## Ga dangling bond back-bonded to three N atoms near the interface of SiO2 on the polar faces of Al0.25Ga0.75N, 0.6 Å into the Al0.25Ga0.75N from interface 1, the metal face, (0001), of Al0.25Ga0.75N against SiO2, total charge 0, reaction: among the atoms of Ga• + NH3, a step that breaks Ga-N and N-H and forms Al-N and Ga-H
HSE06 results
remark: one path at one site in one model; the molecule starts bonded to another atom; an end point may not be fully relaxed; the path dips below its start; not checked against measurements
reaction energy, ΔE: 0.91 eV

## Si-centred dangling bond with mixed Si₂Ge back-bonding near SiO2 on Si-strained Si0.5Ge0.5(001), 0.8 Å into the Si0.5Ge0.5 from interface 2, total charge 0, reaction: Si• + HCl → Si-Cl + H
r²SCAN+rVV10 results
remark: one path at one site in one model; the released atom ends up bonded, not free; not checked against measurements
reaction energy, ΔE: -0.98 eV

## a Ge dangling bond (backed by two Si and one Ge) near the interface of SiO2 on relaxed Si0.25Ge0.75(001), 0.9 Å into the Si0.25Ge0.75 from interface 1, total charge 0, reaction: Ge-H + H2O → Ge-OH + H2
HSE06 results
remark: one path at one site in one model; the reactants have a lower arrangement; the products have a lower arrangement; not checked against measurements
reaction energy, ΔE: 0.90 eV

## an O vacancy near the interface of orthorhombic HfO2(100) on amorphous SiO2, 1.8 Å into the orthorhombic HfO2 from interface 1, total charge 0, reaction: the O vacancy + H2 → 2 H on its cations
HSE06 results
remark: one path at one site in one model; an end point may not be fully relaxed; the path dips below its end; not checked against measurements
reaction energy, ΔE: -1.13 eV